Compound; Symmetry; Case; Functional; Remark; Result
RhPtPd2Ga2; Pmc21; (110) surface, 10.8 Å film; HSE06 hybrid DFT; doubtful: it includes the strain energy of another functional's geometry; surface energy σ 1.8 J/m2
PtPdCuSn; I-4m2; Ga substituting for Pt, 1 in 8; r2SCAN meta-GGA; -; "a-axis lattice constant 4.031 Å; lattice parameter c 7.636 Å; mean distance between the dopant and its 12 nearest neighbours 2.781 Å; lattice volume change on a per-atom basis 0.597 %"
LaPd2GeSb; P4/nmm; -; HSE06 hybrid DFT; doubtful: it includes the strain energy of another functional's geometry; enthalpy of formation -1.1 eV atom⁻¹
chalcopyrite CdSiAs2; I-42d; -; HSE06 hybrid DFT; -; electron band mass 0.08 m_e
CaSe2O5; C2/c; neutral Cu interstitial, 32-atom cell, from the pure elements; r2SCAN meta-GGA; -; formation energy 1.7 eV
Sr4Mg3; Cmmm; Cd substituting for Mg, 1 in 12; r2SCAN-L; -; density of states within about 0.4 eV of the Fermi energy 1.080 states/eV per atom
tetragonal K2HgSiTe4; I-42m; In atom occupying a Hg lattice site (In_Hg), 1 out of 4; r2SCAN meta-GGA; -; "a-axis lattice constant 8.630 Å; lattice parameter c 7.236 Å; mean distance between the dopant and its 4 nearest neighbours 2.888 Å; lattice volume change on a per-atom basis -0.191 %"
monoclinic RbCaBrI2(010) surface; P2_1/m; film 9.2 angstroms in thickness; GAM; doubtful: it includes the strain energy of another functional's geometry; surface energy σ 0.2 J/m2
monoclinic Ga3AlSiO8; Cm; F atom occupying an O lattice site (F_O) (site 2 of 8), 1 out of 16; HSE06 hybrid DFT; doubtful: it includes the strain energy of another functional's geometry; substitution energy 2.2 eV
hexagonal CaAlAsO; P6_3mc; -; r2SCAN meta-GGA; -; V/N 19 Å^3/atom
Nb4Se3S3; Pm; -; r2SCAN meta-GGA; -; enthalpy of formation -1.1 eV atom⁻¹
tetragonal SrRuIrSi2(100) surface; I-4m2; film 8.3 angstroms in thickness; r2SCAN meta-GGA; -; calculated bandgap energy 0.0 eV